| compound | symmetry | method | result |
|---|---|---|---|
| RuP3 | Im-3 | GGA-PBE | theoretical density 4.92 g/cm³; formation energy ΔE_cp relative to the most competing phases 145 meV atom⁻¹; E_coh 4.70 eV per atom; D(E_F) 0.74 per eV per atom |
| monoclinic Rh2PS3 | P2_1, no. 4 | GGA-PBE | theoretical density 5.93 g/cm³; E_coh 4.58 eV per atom; D(E_F) 0.49 per eV per atom |